Calculated properties

Crystal	System	Theory	Remark	C-H separation at the saddle point for the dissociating bond [Å]	Magnitude of the imaginary vibrational wavenumber at the saddle point, slab kept rigid [cm^-1]	Total net Bader charge of the adsorbed species in the TS geometry [e]	ZPE correction to Ea,fwd [eV]
reaction Ru(tmm)(CO)3* → Ru(CH2C(CH)CH2)(CO)3* + H* on Ru(10-15)	tmm: trimethylenemethane	rev-vdW-DF2	it probably has a faster way to split	1.57	867	-1.23	-0.18